Simulation summary

shandite Ni₃Sn₂S₂
functional: DFT-r2SCAN
smallest unscreened plasma frequency for any polarisation direction: 2.39 eV
intraband plasma frequency maximised over crystal directions: 3.73 eV
square root of the Fermi-surface average of v_F²: 4.13 10⁵ m/s
resistivity–mean free path product: 20.1 10⁻¹⁶ Ω m²
minimum ρλ over the transport axes: 16.7 10⁻¹⁶ Ω m²
product of bulk resistivity and mean free path along the least favourable axis: 33.3 10⁻¹⁶ Ω m²

cubic Ra1 Sr1 [Pm-3m, no. 221]
functional: DFT-r2SCAN
smallest unscreened plasma frequency for any polarisation direction: 2.30 eV
intraband plasma frequency maximised over crystal directions: 2.30 eV
square root of the Fermi-surface average of v_F²: 3.14 10⁵ m/s
resistivity–mean free path product: 33.3 10⁻¹⁶ Ω m²
minimum ρλ over the transport axes: 33.3 10⁻¹⁶ Ω m²
product of bulk resistivity and mean free path along the least favourable axis: 33.3 10⁻¹⁶ Ω m²

orthorhombic As2 K5 Pd2 [Cmcm, no. 63]
functional: DFT-r2SCAN
smallest unscreened plasma frequency for any polarisation direction: 0.32 eV
intraband plasma frequency maximised over crystal directions: 2.46 eV
square root of the Fermi-surface average of v_F²: 2.63 10⁵ m/s
resistivity–mean free path product: 70.6 10⁻¹⁶ Ω m²
minimum ρλ over the transport axes: 28.1 10⁻¹⁶ Ω m²
product of bulk resistivity and mean free path along the least favourable axis: 861.6 10⁻¹⁶ Ω m²

rhombohedral Au3 Pd5 Th6 [R3, no. 146]
functional: DFT-PBE
smallest unscreened plasma frequency for any polarisation direction: 1.78 eV
intraband plasma frequency maximised over crystal directions: 2.12 eV
square root of the Fermi-surface average of v_F²: 1.93 10⁵ m/s
resistivity–mean free path product: 28.5 10⁻¹⁶ Ω m²
minimum ρλ over the transport axes: 24.1 10⁻¹⁶ Ω m²
product of bulk resistivity and mean free path along the least favourable axis: 31.4 10⁻¹⁶ Ω m²

orthorhombic C1 Ga1 Lu1 [Cmcm, no. 63]
functional: DFT-r2SCAN
smallest unscreened plasma frequency for any polarisation direction: 1.95 eV
intraband plasma frequency maximised over crystal directions: 3.70 eV
square root of the Fermi-surface average of v_F²: 6.17 10⁵ m/s
resistivity–mean free path product: 41.9 10⁻¹⁶ Ω m²
minimum ρλ over the transport axes: 26.2 10⁻¹⁶ Ω m²
product of bulk resistivity and mean free path along the least favourable axis: 67.9 10⁻¹⁶ Ω m²

Zr3Ru3SiAs2 [P-62m]
functional: DFT-r2SCAN
smallest unscreened plasma frequency for any polarisation direction: 2.31 eV
intraband plasma frequency maximised over crystal directions: 4.90 eV
square root of the Fermi-surface average of v_F²: 3.54 10⁵ m/s
resistivity–mean free path product: 16.1 10⁻¹⁶ Ω m²
minimum ρλ over the transport axes: 8.3 10⁻¹⁶ Ω m²
product of bulk resistivity and mean free path along the least favourable axis: 30.2 10⁻¹⁶ Ω m²

tetragonal As1 Te1 Th1 [I4/mmm, no. 139]
functional: r²SCAN+rVV10
smallest unscreened plasma frequency for any polarisation direction: 1.53 eV
intraband plasma frequency maximised over crystal directions: 4.54 eV
square root of the Fermi-surface average of v_F²: 7.52 10⁵ m/s
resistivity–mean free path product: 27.1 10⁻¹⁶ Ω m²
minimum ρλ over the transport axes: 20.0 10⁻¹⁶ Ω m²
product of bulk resistivity and mean free path along the least favourable axis: 91.6 10⁻¹⁶ Ω m²

cubic Na1 O3 W1 [Pm-3m, no. 221]
functional: DFT-PBEsol
smallest unscreened plasma frequency for any polarisation direction: 5.41 eV
intraband plasma frequency maximised over crystal directions: 5.41 eV
square root of the Fermi-surface average of v_F²: 8.23 10⁵ m/s
resistivity–mean free path product: 13.8 10⁻¹⁶ Ω m²
minimum ρλ over the transport axes: 13.8 10⁻¹⁶ Ω m²
product of bulk resistivity and mean free path along the least favourable axis: 13.8 10⁻¹⁶ Ω m²

tetragonal Cs1 Pd5 S2 Sb1 [P4/mmm, no. 123]
functional: DFT-PBEsol
smallest unscreened plasma frequency for any polarisation direction: 0.81 eV
intraband plasma frequency maximised over crystal directions: 4.17 eV
square root of the Fermi-surface average of v_F²: 4.94 10⁵ m/s
resistivity–mean free path product: 21.4 10⁻¹⁶ Ω m²
minimum ρλ over the transport axes: 14.6 10⁻¹⁶ Ω m²
product of bulk resistivity and mean free path along the least favourable axis: 285.5 10⁻¹⁶ Ω m²

hexagonal In1 Mg2 [P-62m, no. 189]
functional: DFT-r2SCAN
smallest unscreened plasma frequency for any polarisation direction: 5.42 eV
intraband plasma frequency maximised over crystal directions: 7.30 eV
square root of the Fermi-surface average of v_F²: 9.79 10⁵ m/s
resistivity–mean free path product: 14.0 10⁻¹⁶ Ω m²
minimum ρλ over the transport axes: 10.5 10⁻¹⁶ Ω m²
product of bulk resistivity and mean free path along the least favourable axis: 16.8 10⁻¹⁶ Ω m²

rhombohedral H4 Mg1 Sc1 [R-3m, no. 166]
functional: DFT-r2SCAN
smallest unscreened plasma frequency for any polarisation direction: 2.76 eV
intraband plasma frequency maximised over crystal directions: 4.30 eV
square root of the Fermi-surface average of v_F²: 4.90 10⁵ m/s
resistivity–mean free path product: 17.1 10⁻¹⁶ Ω m²
minimum ρλ over the transport axes: 14.0 10⁻¹⁶ Ω m²
product of bulk resistivity and mean free path along the least favourable axis: 31.2 10⁻¹⁶ Ω m²

orthorhombic Cu4 Ga3 Nb6 [P2₁2₁2₁, no. 19]
functional: DFT-PBEsol
smallest unscreened plasma frequency for any polarisation direction: 1.10 eV
intraband plasma frequency maximised over crystal directions: 1.32 eV
square root of the Fermi-surface average of v_F²: 1.04 10⁵ m/s
resistivity–mean free path product: 39.9 10⁻¹⁶ Ω m²
minimum ρλ over the transport axes: 34.7 10⁻¹⁶ Ω m²
product of bulk resistivity and mean free path along the least favourable axis: 44.0 10⁻¹⁶ Ω m²